Relaxed structures from a DFT study of SiH3SiH2SiH2 adsorbed on Ni/Si-terminated NiSi(111) precovered with 8.6 CO per nm²

They can include metastable forms and reference structures, such as a clean host or a free molecule. Learned potentials proposed many of the starting structures, and made any amorphous part.

A slab (C10H7Ni42O10Si51), relaxed in rev-vdW-DF2 with the first 51 atoms held:
120
Lattice="12.2077 0 0 -3.6401 9.4845 0 0 0 27.5" pbc="T T F"
Si 10.925 0.632 6
Si 5.643 3.794 6
Si 0.36 6.955 6
Ni 10.224 2.833 6.214
Ni 4.942 5.995 6.214
Ni -0.341 9.156 6.214
Si 5.426 0.475 6.349
Si 0.144 3.637 6.349
Si 7.069 6.798 6.349
Si 1.746 1.488 6.425
Si 8.671 4.65 6.425
Si 3.389 7.811 6.425
Ni 3.874 2.291 6.56
Ni -1.409 5.453 6.56
Ni 5.516 8.614 6.56
Si 8.455 1.331 6.774
Si 3.172 4.492 6.774
Si -2.11 7.654 6.774
Ni 6.365 2.25 7.511
Ni 1.083 5.412 7.511
Ni 8.008 8.573 7.511
Ni -0.119 1.743 7.78
Ni 6.806 4.905 7.78
Ni 1.523 8.066 7.78
Si 9.998 2.662 8.517
Si 4.716 5.824 8.517
Si -0.567 8.985 8.517
Ni 2.372 1.702 8.731
Ni 9.297 4.863 8.731
Ni 4.015 8.025 8.731
Si 6.102 0.357 8.942
Si 4.499 2.505 8.866
Si 0.82 3.518 8.942
Si -0.783 5.667 8.866
Si 7.745 6.68 8.942
Si 6.142 8.828 8.866
Ni 8.229 1.16 9.077
Ni 2.947 4.321 9.077
Ni -2.336 7.483 9.077
Si 0.603 0.2 9.291
Si 7.528 3.361 9.291
Si 2.246 6.522 9.291
Ni 10.721 1.119 10.028
Ni 5.438 4.28 10.028
Ni 0.156 7.441 10.028
Ni 4.236 0.612 10.296
Ni -1.046 3.773 10.296
Ni 5.879 6.934 10.296
Si 2.147 1.531 11.033
Si 9.072 4.692 11.033
Si 3.789 7.854 11.033
Ni 1.42 3.712 11.204
Ni 8.379 6.87 11.197
Ni 6.679 0.587 11.265
Si 8.834 1.389 11.336
Si 3.563 4.522 11.395
Si -1.696 7.716 11.381
Si 6.881 8.708 11.424
Si 5.158 2.409 11.492
Ni 2.035 6.312 11.537
Ni 7.285 3.197 11.63
Si -0.072 5.514 11.563
Ni 0.402 0.014 11.653
Si 1.325 8.533 11.835
Si -0.315 2.245 11.852
Si 6.558 5.418 11.868
Ni 2.879 0.018 12.598
Ni 9.731 3.114 12.579
Ni 4.437 6.31 12.588
Ni 4.983 8.935 12.598
Ni 3.287 2.679 12.833
Ni -1.997 5.802 12.796
Si 8.196 6.65 13.509
Si 6.434 0.378 13.588
Si 1.229 3.55 13.551
Si 2.45 6.669 13.813
Si 1.001 0.495 13.924
Si 9.519 1.15 13.854
Ni 5.824 2.618 13.881
Si 7.912 3.84 13.857
Si -1.074 7.578 13.916
Ni 7.454 8.852 13.865
Si 4.203 4.391 13.994
Ni -0.626 2.12 14.233
Ni 0.268 5.695 14.169
Ni 1.088 8.454 14.198
Si -1.531 4.258 14.345
Ni 6.271 5.461 14.268
Si 5.401 7.575 14.274
Si 3.856 1.184 14.434
C 8.045 0.135 14.493
C 3.16 5.477 15.259
C -2.01 8.63 15.278
O 4.61 8.567 15.432
C 9.153 4.195 15.539
C 6.321 2.403 15.579
C 7.384 8.646 15.638
C -0.741 2.162 16.026
C 0.175 5.581 15.966
C 1.417 8.412 15.955
C 6.228 5.509 16.066
H 1.743 2.256 16.443
O 3.092 5.588 16.451
O -2.014 8.56 16.478
Si 3.192 1.928 16.611
O 6.623 2.198 16.672
H 3.886 3.253 16.692
O 8.866 4.297 16.686
O 7.386 8.508 16.781
O 0.132 5.462 17.108
O 1.748 8.378 17.053
O 11.339 2.177 17.168
O 6.134 5.566 17.207
Si 3.504 0.955 18.725
H -0.54 9.008 18.796
H 4.944 1.1 19.095
H 0.712 2.055 19.743
H 2.453 3.751 19.784
Si 2.143 2.319 20.071
H 2.378 2.045 21.52

A slab (C10H7Ni42O10Si51), relaxed in rev-vdW-DF2 with the first 51 atoms held:
120
Lattice="12.2077 0 0 -3.6401 9.4845 0 0 0 27.5" pbc="T T F"
Si 10.925 0.632 6
Si 5.643 3.794 6
Si 0.36 6.955 6
Ni 10.224 2.833 6.214
Ni 4.942 5.995 6.214
Ni -0.341 9.156 6.214
Si 5.426 0.475 6.349
Si 0.144 3.637 6.349
Si 7.069 6.798 6.349
Si 1.746 1.488 6.425
Si 8.671 4.65 6.425
Si 3.389 7.811 6.425
Ni 3.874 2.291 6.56
Ni -1.409 5.453 6.56
Ni 5.516 8.614 6.56
Si 8.455 1.331 6.774
Si 3.172 4.492 6.774
Si -2.11 7.654 6.774
Ni 6.365 2.25 7.511
Ni 1.083 5.412 7.511
Ni 8.008 8.573 7.511
Ni -0.119 1.743 7.78
Ni 6.806 4.905 7.78
Ni 1.523 8.066 7.78
Si 9.998 2.662 8.517
Si 4.716 5.824 8.517
Si -0.567 8.985 8.517
Ni 2.372 1.702 8.731
Ni 9.297 4.863 8.731
Ni 4.015 8.025 8.731
Si 6.102 0.357 8.942
Si 4.499 2.505 8.866
Si 0.82 3.518 8.942
Si -0.783 5.667 8.866
Si 7.745 6.68 8.942
Si 6.142 8.828 8.866
Ni 8.229 1.16 9.077
Ni 2.947 4.321 9.077
Ni -2.336 7.483 9.077
Si 0.603 0.2 9.291
Si 7.528 3.361 9.291
Si 2.246 6.522 9.291
Ni 10.721 1.119 10.028
Ni 5.438 4.28 10.028
Ni 0.156 7.441 10.028
Ni 4.236 0.612 10.296
Ni -1.046 3.773 10.296
Ni 5.879 6.934 10.296
Si 2.147 1.531 11.033
Si 9.072 4.692 11.033
Si 3.789 7.854 11.033
Ni 1.42 3.712 11.204
Ni 8.379 6.87 11.197
Ni 6.679 0.587 11.265
Si 8.834 1.39 11.336
Si 3.563 4.522 11.395
Si -1.695 7.717 11.381
Si 6.881 8.708 11.424
Si 5.157 2.409 11.493
Ni 2.035 6.312 11.537
Ni 7.284 3.198 11.631
Si -0.072 5.514 11.563
Ni 0.402 0.014 11.653
Si 1.325 8.533 11.835
Si -0.315 2.245 11.852
Si 6.558 5.418 11.868
Ni 2.879 0.018 12.599
Ni 9.731 3.114 12.579
Ni 4.436 6.31 12.589
Ni 4.983 8.935 12.598
Ni 3.287 2.679 12.834
Ni -1.997 5.803 12.796
Si 8.196 6.652 13.509
Si 6.434 0.38 13.587
Si 1.229 3.551 13.551
Si 2.448 6.667 13.813
Si 1 0.496 13.925
Si 9.519 1.151 13.853
Ni 5.823 2.619 13.883
Si 7.911 3.84 13.857
Si -1.073 7.579 13.916
Ni 7.453 8.853 13.865
Si 4.204 4.391 13.994
Ni -0.626 2.122 14.233
Ni 0.267 5.697 14.171
Ni 1.089 8.455 14.197
Si -1.532 4.26 14.345
Ni 6.271 5.463 14.268
Si 5.4 7.576 14.274
Si 3.855 1.184 14.435
C 8.045 0.137 14.492
C 3.16 5.475 15.26
C -2.012 8.63 15.278
O 4.609 8.568 15.432
C 9.151 4.195 15.538
C 6.318 2.404 15.581
C 7.382 8.65 15.639
C -0.743 2.166 16.026
C 0.171 5.593 15.968
C 1.432 8.417 15.953
C 6.229 5.514 16.067
H 1.739 2.247 16.445
O 3.091 5.585 16.452
O -2.018 8.559 16.478
Si 3.189 1.92 16.615
O 6.621 2.198 16.674
H 3.88 3.245 16.707
O 8.864 4.297 16.686
O 7.383 8.515 16.782
O 1.777 8.39 17.047
O 0.123 5.485 17.111
O 11.334 2.185 17.167
O 6.137 5.575 17.207
Si 3.499 0.926 18.721
H -0.497 8.965 18.768
H 4.929 1.113 19.11
H 0.657 1.871 19.75
H 2.298 3.664 19.779
Si 2.072 2.217 20.071
H 2.33 1.96 21.518

A slab (C10H7Ni42O10Si51), relaxed in rev-vdW-DF2 with the first 51 atoms held:
120
Lattice="12.2077 0 0 -3.6401 9.4845 0 0 0 27.5" pbc="T T F"
Si 10.925 0.632 6
Si 5.643 3.794 6
Si 0.36 6.955 6
Ni 10.224 2.833 6.214
Ni 4.942 5.995 6.214
Ni -0.341 9.156 6.214
Si 5.426 0.475 6.349
Si 0.144 3.637 6.349
Si 7.069 6.798 6.349
Si 1.746 1.488 6.425
Si 8.671 4.65 6.425
Si 3.389 7.811 6.425
Ni 3.874 2.291 6.56
Ni -1.409 5.453 6.56
Ni 5.516 8.614 6.56
Si 8.455 1.331 6.774
Si 3.172 4.492 6.774
Si -2.11 7.654 6.774
Ni 6.365 2.25 7.511
Ni 1.083 5.412 7.511
Ni 8.008 8.573 7.511
Ni -0.119 1.743 7.78
Ni 6.806 4.905 7.78
Ni 1.523 8.066 7.78
Si 9.998 2.662 8.517
Si 4.716 5.824 8.517
Si -0.567 8.985 8.517
Ni 2.372 1.702 8.731
Ni 9.297 4.863 8.731
Ni 4.015 8.025 8.731
Si 6.102 0.357 8.942
Si 4.499 2.505 8.866
Si 0.82 3.518 8.942
Si -0.783 5.667 8.866
Si 7.745 6.68 8.942
Si 6.142 8.828 8.866
Ni 8.229 1.16 9.077
Ni 2.947 4.321 9.077
Ni -2.336 7.483 9.077
Si 0.603 0.2 9.291
Si 7.528 3.361 9.291
Si 2.246 6.522 9.291
Ni 10.721 1.119 10.028
Ni 5.438 4.28 10.028
Ni 0.156 7.441 10.028
Ni 4.236 0.612 10.296
Ni -1.046 3.773 10.296
Ni 5.879 6.934 10.296
Si 2.147 1.531 11.033
Si 9.072 4.692 11.033
Si 3.789 7.854 11.033
Ni 1.427 3.716 11.193
Ni 8.376 6.872 11.191
Ni 6.681 0.589 11.265
Si 8.836 1.39 11.335
Si 3.564 4.537 11.386
Si -1.703 7.721 11.368
Si 6.883 8.71 11.428
Si 5.164 2.41 11.487
Si -0.068 5.514 11.542
Ni 7.287 3.198 11.63
Ni 2.03 6.325 11.566
Ni 0.402 0.017 11.665
Si 1.326 8.549 11.848
Si -0.305 2.244 11.854
Si 6.561 5.42 11.866
Ni 2.874 0.018 12.603
Ni 9.735 3.112 12.576
Ni 4.439 6.32 12.59
Ni 4.982 8.942 12.6
Ni 3.301 2.684 12.804
Ni -1.991 5.781 12.776
Si 1.25 3.531 13.541
Si 8.205 6.653 13.5
Si 6.437 0.398 13.597
Si -1.027 7.546 13.844
Si 9.528 1.159 13.855
Ni 5.797 2.63 13.905
Si 7.91 3.832 13.858
Si 2.472 6.704 13.86
Ni 7.451 8.853 13.873
Si 1.02 0.426 13.992
Si 4.207 4.402 13.967
Ni 0.31 5.681 14.125
Ni -0.6 2.11 14.231
Ni 1.08 8.499 14.224
Si -1.518 4.255 14.336
Ni 6.285 5.466 14.261
Si 5.401 7.581 14.274
C 8.053 0.143 14.49
Si 3.751 1.225 14.461
C -2.057 8.398 15.249
C 3.189 5.47 15.27
O 4.611 8.575 15.432
C 9.166 4.175 15.536
C 6.314 2.374 15.587
C 7.35 8.726 15.653
C 0.201 5.603 15.922
C -0.653 2.209 16.025
C 1.277 8.51 16.003
C 6.298 5.59 16.054
H 2.022 3.068 16.187
O -2.125 8.143 16.417
O 3.151 5.529 16.469
Si 2.876 1.903 16.595
O 6.674 2.135 16.656
O 8.887 4.252 16.687
O 7.348 8.658 16.801
H 1.939 0.853 17.098
O 0.15 5.527 17.067
O 1.473 8.531 17.133
O -0.707 2.28 17.17
O 6.284 5.738 17.191
H 4.985 3.715 18.236
Si 4.065 2.577 18.504
H 4.835 1.42 19.051
H 1.584 4.363 19.347
Si 2.332 3.224 19.952
H 1.402 2.074 20.152
H 2.889 3.64 21.273

A slab (C10Ni42O10Si48), relaxed in rev-vdW-DF2 with the first 51 atoms held:
110
Lattice="12.2077 0 0 -3.6401 9.4845 0 0 0 27.5" pbc="T T F"
Si 10.925 0.632 6
Si 5.643 3.794 6
Si 0.36 6.955 6
Ni 10.224 2.833 6.214
Ni 4.942 5.995 6.214
Ni -0.341 9.156 6.214
Si 5.426 0.475 6.349
Si 0.144 3.637 6.349
Si 7.069 6.798 6.349
Si 1.746 1.488 6.425
Si 8.671 4.65 6.425
Si 3.389 7.811 6.425
Ni 3.874 2.291 6.56
Ni -1.409 5.453 6.56
Ni 5.516 8.614 6.56
Si 8.455 1.331 6.774
Si 3.172 4.492 6.774
Si -2.11 7.654 6.774
Ni 6.365 2.25 7.511
Ni 1.083 5.412 7.511
Ni 8.008 8.573 7.511
Ni -0.119 1.743 7.78
Ni 6.806 4.905 7.78
Ni 1.523 8.066 7.78
Si 9.998 2.662 8.517
Si 4.716 5.824 8.517
Si -0.567 8.985 8.517
Ni 2.372 1.702 8.731
Ni 9.297 4.863 8.731
Ni 4.015 8.025 8.731
Si 6.102 0.357 8.942
Si 4.499 2.505 8.866
Si 0.82 3.518 8.942
Si -0.783 5.667 8.866
Si 7.745 6.68 8.942
Si 6.142 8.828 8.866
Ni 8.229 1.16 9.077
Ni 2.947 4.321 9.077
Ni -2.336 7.483 9.077
Si 0.603 0.2 9.291
Si 7.528 3.361 9.291
Si 2.246 6.522 9.291
Ni 10.721 1.119 10.028
Ni 5.438 4.28 10.028
Ni 0.156 7.441 10.028
Ni 4.236 0.612 10.296
Ni -1.046 3.773 10.296
Ni 5.879 6.934 10.296
Si 2.147 1.531 11.033
Si 9.072 4.692 11.033
Si 3.789 7.854 11.033
Ni 1.429 3.72 11.184
Ni 8.372 6.874 11.196
Ni 6.688 0.59 11.257
Si 8.84 1.39 11.341
Si 3.561 4.533 11.386
Si -1.712 7.711 11.359
Si 6.873 8.711 11.435
Si 5.168 2.398 11.512
Si -0.079 5.518 11.545
Ni 0.388 0.017 11.639
Ni 7.291 3.199 11.621
Ni 2.024 6.326 11.573
Si -0.304 2.247 11.849
Si 1.341 8.556 11.848
Si 6.569 5.417 11.865
Ni -0.757 9.478 12.546
Ni 9.737 3.113 12.581
Ni 4.445 6.318 12.588
Ni 4.975 8.951 12.608
Ni 3.307 2.657 12.818
Ni -1.997 5.809 12.798
Si 1.252 3.55 13.512
Si 8.201 6.658 13.512
Si 6.44 0.42 13.617
Si 9.542 1.16 13.874
Ni 5.83 2.664 13.892
Si 7.909 3.788 13.874
Si 4.225 4.386 13.938
Si 2.5 6.692 13.881
Si -1.028 7.585 13.872
Ni 7.484 8.87 13.885
Si 1.054 0.458 13.964
Ni 0.32 5.699 14.104
Ni -0.576 2.119 14.22
Ni 1.094 8.479 14.194
Si -1.52 4.259 14.338
Ni 6.298 5.449 14.258
Si 5.421 7.574 14.268
C 8.063 0.143 14.502
Si 3.467 1.177 14.55
C 3.186 5.386 15.269
C -1.984 8.493 15.319
O 4.627 8.564 15.43
C 6.01 2.373 15.644
C 9.173 4.118 15.555
C 7.37 8.712 15.66
C 0.206 5.625 15.902
C -0.412 2.204 16.007
C 1.268 8.561 15.982
C 6.279 5.521 16.056
O 3.11 5.364 16.463
O -2.075 8.317 16.493
O 8.899 4.141 16.709
O 6.201 2.19 16.764
O 7.364 8.618 16.806
O 0.147 5.57 17.048
O -0.246 2.264 17.14
O 1.457 8.609 17.111
O 6.234 5.592 17.198
